Calculated properties

[r2SCAN] Nb₃W₅ (P4/mmm): resistivity from phonons at 300 K (in the basal plane) = 5.118 μΩ cm, resistivity from phonons at 300 K (along c) = 7.753 μΩ cm, electron-phonon coupling constant λ = 0.264, electrons' mean free path at 300 K = 17.06 nm